{"compound": "Rh₄Pb₅", "space_group": "Fmmm", "method": "DFT (r2SCAN)", "DOS at EF with SOC [per eV per atom]": 0.41}
{"compound": "La₆Sb₂PSe₃", "space_group": "C2/m", "method": "r2SCAN+rVV10", "DOS at EF with SOC [per eV per atom]": 0.39}
{"compound": "Co₅Ir₂", "space_group": "C2/m", "method": "DFT (r2SCAN)", "DOS at EF with SOC [per eV per atom]": 0.77, "atomisation energy per atom including spin-orbit effects [eV per atom]": 5.10}
{"compound": "Rb₆ThF₁₂", "space_group": "R3̄", "method": "DFT (r2SCAN)", "DOS at EF with SOC [per eV per atom]": 0.78}
{"compound": "Y₂AuSe", "space_group": "Cmcm", "method": "DFT (r2SCAN)", "DOS at EF with SOC [per eV per atom]": 0.46}
{"compound": "La2Zn3Ga4Sn", "space_group": "P-4m2", "method": "DFT (r2SCAN)", "DOS at EF with SOC [per eV per atom]": 0.22}
{"compound": "V₃AuC₂", "space_group": "P6₃/mmc", "method": "DFT (r2SCAN)", "DOS at EF with SOC [per eV per atom]": 0.80}
{"compound": "In₃Sn₃Se₈", "space_group": "R3̄m", "method": "r2SCAN+rVV10", "DOS at EF with SOC [per eV per atom]": 0.48}